vacant O site in amorphous InGaZnO4, simulation cell of 168 atoms, sample ID 4; HSE06 (relaxed in HSE06) + transition-state theory with r2SCAN prefactors (remark: a learned potential made the glass; not checked against measurements); common logarithm of the defect's diffusion coefficient in cm² s⁻¹, charge state +2, 100 °C -21.3; common logarithm of the defect's diffusion coefficient in cm² s⁻¹, charge state +2, 200 °C -17.0; common logarithm of the defect's diffusion coefficient in cm² s⁻¹, charge state +2, 300 °C -14.2; common logarithm of the defect's diffusion coefficient in cm² s⁻¹, charge state +2, 400 °C -12.3